DFT results

At the DFT (r2SCAN) level, a (10-11)-oriented surface of Hf6InN (R-3) (terminated by Hf over Hf and Hf) shows a work function of 3.35 eV.
At the r2SCAN+rVV10 level, a (001)-oriented surface of Cu3O2(AsF6) (C2/m) (terminated by O over 3 Cu) shows a work function of 5.29 eV.
At the DFT (r2SCAN) level, a (100)-oriented surface of MoSb2S (C2/m) (terminated by a half-occupied layer of Sb over Sb, S and Sb) shows a work function of 4.57 eV.
According to DFT (r2SCAN), the (111) surface of DySe (Fm-3m) (ending in Se over Dy) has a work function of 4.94 eV.
At the DFT (r2SCAN) level, a (110)-oriented surface of Ti3WIr2 (Cmmm) (terminated by a half-occupied layer of Ti over Ir, Ti and W) shows a work function of 4.00 eV.
At the DFT (r2SCAN) level, a (10-10)-oriented surface of RuIr2 (P-3m1) (terminated by Ir over Ir) shows a work function of 5.27 eV.
At the DFT (r2SCAN) level, a (001)-oriented surface of La2Ni2Zn3Al (Cm) (terminated by Zn over La) shows a work function of 3.94 eV.
According to r2SCAN+rVV10, a (0001)-oriented surface of Mo3Te2Se2S2 (P3m1) (terminated by Se over Mo, Se and S) has a work function of 5.08 eV.
According to DFT (r2SCAN), a (011)-oriented surface of Ta3Mo5 (Immm) (terminated by Mo over Mo, Ta, Mo and Mo) has a work function of 4.30 eV.
According to DFT (r2SCAN), a (10-12)-oriented surface of SrRhTeO6 (P-31c) (terminated by 4 O over RhTe) has a work function of 5.52 eV.
At the DFT (r2SCAN) level, a (100)-oriented surface of Sr3In11 (Immm) (terminated by Sr3In11 over Sr3In11) shows a work function of 3.71 eV.
According to DFT (r2SCAN), a (10-10)-oriented surface of TbAuIn (P-62m) (terminated by In over Au) has a work function of 4.41 eV.